First-principles data

rammelsbergite (NiAs2) (space group Pnnm), (100) surface, 4.7 Å film
functional: r²SCAN
γ_surf: 1.45 J/m^2

(010)-oriented Sc3Ir2Co surface (space group Cmmm, orthorhombic), thickness t = 6.7 Å
functional: PBEsol
average DOS within approximately ±0.2 eV of the Fermi level: 0.782 states/eV per atom
largest atomic spin magnetic moment: 0.000 μ_B